Within HSE, HfO2 with the monoclinic P21/c structure and dual cation substitution by Y (6.25%) and V (6.25%) (stress-free, one quasi-random Hf28Y2V2O64 cell) (remark: not checked against measurements) is found to have a calculated energy band gap (counting any defect levels) of 3.43 eV.

Within HSE06 on r²SCAN+rVV10 geometries, layered hexagonal ZnO with Si donors on 2.08% of the cation sublattice and compensating metal-site vacancies on 2.08% of it, flat layers imposed (stress-free, one quasi-random Zn46SiO48 cell) (remark: this method missed its lab check) is found to have a calculated energy band gap (counting any defect levels) of 2.49 eV.

indium-doped GaN, hexagonal BN-like polymorph with planarity enforced, 16.7% cation-site doping (clamped to the wurtzite phase's (0001) plane at -1% biaxial strain, one quasi-random Ga40In8N48 cell) was studied in DFT-LDA (remark: the same calculation in HSE06 missed its lab check), where its calculated energy band gap (counting any defect levels) equals 1.80 eV.

Within HSE06 on r²SCAN+rVV10 geometries, rutile TiO2 with 4 Sb for Ti and 1 Ti vacancy in 16 formula units (lowest arrangement found, stress-free, space group C2/m) (remark: not checked against measurements; the rutile cell can't hold a distortion that may lower it) is found to have a calculated energy band gap of 3.57 eV.

Within HSE06 on r²SCAN+rVV10 geometries, (Ca, Hf)-codoped w-Al0.67Sc0.33N with Ca on 8.33% and Hf on 8.33% of cation sites (stress-free, one quasi-random Al24Sc16Hf4Ca4N48 cell, uniform polarization reversal through the layered hexagonal structure) is found to have a calculated energy band gap (at the transition state) of 2.21 eV.

Al/Ta co-substituted Pca2₁ HfO2 (Al on 6.25% of cation sites, Ta on 6.25% of cation sites) ((001) film at 0% biaxial strain, one quasi-random Hf28Al2Ta2O64 cell, uniform polarization reversal through the tetragonal structure) was studied in HSE06 on r²SCAN+rVV10 geometries (remark: the tetragonal structure is distorted), where its calculated energy band gap (at the transition state) equals 5.56 eV.

polar orthorhombic (Pca21) ZrO2 with Er on 6.25% of the cation sites and compensating vacancies on 1.56% of the O sites ((111) film at -2% biaxial strain, one quasi-random Zr30Er2O63 cell, lowest unconstrained path found for polarization reversal in 32 formula units) was studied in HSE06 on r²SCAN+rVV10 geometries (remark: 4f levels left out), where its calculated energy band gap (at the transition state) equals 5.21 eV.

a vertically stacked bilayer of PtSSe over SnS2 (PtSSe ordered Se-Pt-S from below) in AbC BcA stacking (sites lettered from the bottom, anions in capitals, strained to a common lattice) was studied in r²SCAN+rVV10 (remark: not checked against measurements), where its calculated energy band gap equals 0.78 eV.

Within HSE06 on r²SCAN+rVV10 geometries, wurtzite AlN with Mg on 8.33% of the cation sites and Hf on 8.33% of the cation sites ((0001) film at +3% biaxial strain, one quasi-random Al40Mg4Hf4N48 cell, lowest unconstrained path found for polarization reversal in 48 formula units) is found to have a calculated energy band gap (at the transition state) of 3.61 eV.

Hf0.5Zr0.5O2:Zn (Pca2₁, 3.12% cation-site substitution, 1.56% of O sites vacant for charge balance) ((001) film at +2% biaxial strain, one quasi-random Zr16Hf15ZnO63 cell, uniform polarization reversal with oxygen crossing the cation planes, through Pbcm) was studied in HSE06 on r²SCAN+rVV10 geometries, where its calculated energy band gap (at the transition state) equals 4.66 eV.

Hf0.5Zr0.5O2:Mg (Pca2₁, 6.25% cation-site substitution, 3.12% of O sites vacant for charge balance) ((111) film at +2% biaxial strain, one quasi-random Hf15Zr15Mg2O62 cell, lowest unconstrained path found for polarization reversal in 32 formula units) was studied in HSE06 on r²SCAN+rVV10 geometries, where its calculated energy band gap (at the transition state) equals 5.40 eV.

parallel-stacked CdI2-type ZnBr2-on-SnSe2 bilayer, AbC AbC (sites lettered from the bottom, anions in capitals, strained to a common lattice) was studied in r²SCAN+rVV10 (remark: not checked against measurements), where its calculated energy band gap equals 1.07 eV.

Within HSE06 on r²SCAN+rVV10 geometries, Janus monolayer Ge2SSe of SnS type with Ge–S in the top sublayer and Ge–Se in the bottom sublayer (relaxed from a polar start) (remark: not checked against measurements; another form is lower than the polar one) is found to have a calculated energy band gap of 2.17 eV.

layered hexagonal Zn0.67Mg0.33O with Ce donors on 2.08% of the cation sublattice and compensating metal-site vacancies on 2.08% of it, flat layers imposed (stress-free, one quasi-random Zn30Mg16CeO48 cell) was studied in GGA-PBEsol (remark: the same calculation in HSE06 missed its lab check), where its calculated energy band gap (counting any defect levels) equals 1.10 eV.

Within r²SCAN, Ca+Sn co-substituted GaN in the zinc blende structure (cation site fractions: Ca 12.5%, Sn 12.5%) (stress-free, one quasi-random Ga36Ca6Sn6N48 cell) (remark: the same calculation in HSE06 missed its lab check) is found to have a calculated energy band gap (counting any defect levels) of 1.05 eV.

antipolar orthorhombic (Pbca) HfO2 with La on 6.25% of the cation sites and compensating vacancies on 1.56% of the O sites (clamped to the polar phase's (111) plane at -2% biaxial strain, in its own lowest orientation, one quasi-random Hf30La2O63 cell) was studied in HSE06 on r²SCAN+rVV10 geometries (remark: not checked against measurements), where its calculated energy band gap (counting any defect levels) equals 5.02 eV.

Within PBEsol with spin-orbit coupling, an In2Te3 monolayer in the α-In2Se3 structural family (relaxed from a polar start, fourfold metal below and sixfold above) (remark: not checked against measurements) is found to have a calculated energy band gap of 0.59 eV.

Within HSE06 on r²SCAN+rVV10 geometries, HfO2:Y (Pca2₁, 12.5% cation-site substitution, 3.12% of O sites vacant for charge balance) (clamped to the polar phase's (111) plane at 0% biaxial strain, in its own lowest orientation, one quasi-random Hf28Y4O62 cell) (remark: not checked against measurements) is found to have a calculated energy band gap (counting any defect levels) of 5.42 eV.

(Li, Ti) co-doped layered hexagonal GaN with 8.33% Li and 16.7% Ti on the cation sites, layers held flat (stress-free, one quasi-random Ga36Ti8Li4N48 cell) was studied in r²SCAN+rVV10 (remark: the same calculation in HSE06 missed its lab check), where its calculated energy band gap (counting any defect levels) equals 1.31 eV.

cation–anion codoped Pca2₁ HfO2 (Sc on 6.25% of cation sites, H on 3.12% of anion sites) (stress-free, one quasi-random Hf30Sc2O62H2 cell) was studied in HSE06 on r²SCAN+rVV10 geometries (remark: not checked against measurements), where its calculated energy band gap (counting any defect levels) equals 5.93 eV.

Within HSE06 on r²SCAN+rVV10 geometries, polar orthorhombic ZrO2 with Ce substituting for 12.5% of the cations ((001) film at -2% biaxial strain, one quasi-random Zr28Ce4O64 cell, uniform polarization reversal with the polar and spacer layers swapping roles) is found to have a calculated energy band gap (at the transition state) of 4.08 eV.

Within HSE06 on r²SCAN+rVV10 geometries, the 16-formula-unit cell of α-PbO2-phase TiO2 containing 2 Ga and 1 Mo in place of Ti atoms (lowest arrangement found, stress-free, space group P1) (remark: not checked against measurements; the α-PbO2-type cell's phonons weren't tested) is found to have a calculated energy band gap of 3.62 eV.

Be+Si co-substituted AlN in the zinc blende structure (cation site fractions: Be 25%, Si 25%) (stress-free, one quasi-random Al24Be12Si12N48 cell) was studied in DFT-LDA (remark: the same calculation in HSE06 missed its lab check), where its calculated energy band gap (counting any defect levels) equals 2.43 eV.

Within GGA-PBEsol, zinc blende Zn0.67Mg0.33O with Ti on 4.17% of the cation sites and compensating vacancies on 4.17% of the cation sites (stress-free, one quasi-random Zn28Mg16Ti2O48 cell) (remark: the same calculation in HSE06 missed its lab check) is found to have a calculated energy band gap (counting any defect levels) of 1.20 eV.

Ca-substituted Pbca Hf0.25Zr0.75O2 (antipolar orthorhombic), Ca/(all cations) = 6.25%, compensating O vacancy site fraction = 3.12% (stress-free, one quasi-random Zr23Hf7Ca2O62 cell) was studied in GGA-PBEsol (remark: not checked against measurements), where its calculated energy band gap (counting any defect levels) equals 3.61 eV.

a (001) superlattice composed of the perovskites BaTiO3 and BaZrO3 (2 and 2 cation planes in turn, stress-free, space group Pnc2) was studied in DD-PBE0 on r²SCAN+rVV10 geometries (remark: not checked against measurements), where its calculated energy band gap equals 4.51 eV.

Within HSE06 on r²SCAN+rVV10 geometries, ZrO2:Zn (Pca2₁, 3.12% cation-site substitution, 1.56% of O sites vacant for charge balance) ((111) film at 0% biaxial strain, one quasi-random Zr31ZnO63 cell, lowest unconstrained path found for polarization reversal in 32 formula units) is found to have a calculated energy band gap (at the transition state) of 5.43 eV.

Within r²SCAN, Mg+W co-substituted AlN in the zinc blende structure (cation site fractions: Mg 6.25%, W 2.08%) (stress-free, one quasi-random Al44Mg3WN48 cell) (remark: the same calculation in HSE06 missed its lab check) is found to have a calculated energy band gap (counting any defect levels) of 2.32 eV.

Within HSE06 on r²SCAN+rVV10 geometries, rutile TiO2 with 1 Ti replaced by In and 1 O by Cl in a supercell of 16 formula units (lowest arrangement found, stress-free, space group Cm) (remark: not checked against measurements; the rutile cell can't hold a distortion that may lower it) is found to have a calculated energy band gap of 3.48 eV.

Within HSE06 on r²SCAN+rVV10 geometries, Y-substituted Pbca ZrO2 (antipolar orthorhombic), Y/(all cations) = 12.5%, compensating O vacancy site fraction = 3.12% (clamped to the polar phase's (111) plane at +2% biaxial strain, in its own lowest orientation, one quasi-random Zr28Y4O62 cell) (remark: not checked against measurements) is found to have a calculated energy band gap (counting any defect levels) of 5.27 eV.

NaCl-type AlN with 8.33% Li and 8.33% V substitution on the cation sublattice (stress-free, one quasi-random Al40Li4V4N48 cell) was studied in r²SCAN (remark: the same calculation in HSE06 missed its lab check), where its calculated energy band gap (counting any defect levels) equals 0.86 eV.

Ca/Nb co-doped tetragonal HfO2 (P42/nmc) with 3.12% Ca and 6.25% Nb on the cation sites (stress-free, one quasi-random Hf29Nb2CaO64 cell) was studied in HSE06 on r²SCAN+rVV10 geometries (remark: not checked against measurements; the tetragonal cell is distorted, and is tetragonal only on average), where its calculated energy band gap (counting any defect levels) equals 4.85 eV.